| compound | space group | functional | result |
|---|---|---|---|
| HgMgBaCl$_6$ | P312, #149 | r2SCAN+rVV10 shifted to the HSE06 gap | refractive index at 589 nm (across c) 1.81; refractive index at 589 nm (along c) 1.78 |
| IrRhGe$_2$ | Pmn2$_1$, #31 | r2SCAN | absorption of a small sphere in water (400 to 700 nm) 12 μm²/μm³; absorption of a small sphere in water (700 to 1350 nm) 5.9 μm²/μm³ |
| AuNb$_6$Ta | Amm2, #38 | r2SCAN | elastic constant (C44) 54.1 GPa; elastic constant (C55) 56.2 GPa; elastic constant (C66) 53.9 GPa |
| orthorhombic BiSbSe3 | Pnma | r2SCAN shifted to the HSE06 gap + spin-orbit coupling | refractive index at long wavelengths 4.10; electronic permittivity 16.8; refractive index at 589 nm 4.79; birefringence at long wavelengths 0.685; birefringence at 589 nm 0.626; onset of direct absorption at 1 per μm 1.05 eV |
| RhLi$_4$H$_6$ | R$\bar{3}$c, #167 | r2SCAN | mean Bader charge (Li) 0.88 e; mean Bader charge (Rh) -0.26 e; mean Bader charge (H) -0.54 e |
| Mn$_2$CrP$_3$O$_{12}$ | C2/c, #15 | r2SCAN+U | volume 11.7 Å³ per atom |
| BaLa3Au4 | Pm | r2SCAN | absorption of a small sphere in water (400 to 700 nm) 30 μm²/μm³; absorption of a small sphere in water (700 to 1350 nm) 5.7 μm²/μm³ |
| Sn$_2$Zn$_2$Ba | I4/mmm, #139 | r2SCAN | field gradient Vzz (Ba) 3.76 ×10²¹ V/m²; field gradient's asymmetry (Ba) 0.00; quadrupole coupling size (Ba) 21.5 MHz; highest NQR line (Ba) 10.7 MHz; field gradient Vzz (Zn) -2.12 ×10²¹ V/m²; field gradient's asymmetry (Zn) 0.00 |